First-principles data

Q: What does r2SCAN give for Mn3Fe4Pd [No. 69]?
A: The net magnetization is 2.8 μB per atom.

Task: estimate the r²SCAN+U result for CrP2O7 [P21].
Answer: net magnetization 0.2 μB per atom

Task: estimate the r²SCAN+U result for Co2VO4 [Cm].
Answer: net magnetization 0.6 μB per atom
When Co2VO4 (spinel, Fd-3m) is measured, the saturation moment per atom is 0.03 μB (4.2 K).

Q: What does r2SCAN give for BaCu5As3 [No. 63]?
A: The net magnetization is 0.0 μB per atom.